DFT results

At the GGA-PBEsol level, CdGeTeO6 [P312] shows an enthalpy of formation of -1.4 eV per atom.
At the MACE-MPA-0 (machine-learned potential) level, LiHTe [Pmc2_1, orthorhombic] ((100) in-plane biaxial strain of +1.5%) shows an average volume per atom of 24 Å³/atom.
According to DFT-LDA, NO2 (nitrogen dioxide) [P-1, triclinic] (6 GPa) has a directional harmonic mean hole mass ⟨1/m_h*⟩⁻¹ of 1.080 m₀.
According to HSE06+D3, C2H8N2 [P21/c] (at 2 GPa) (remark: doubtful) has a directional harmonic mean hole mass ⟨1/m_h*⟩⁻¹ of 1.093 m₀.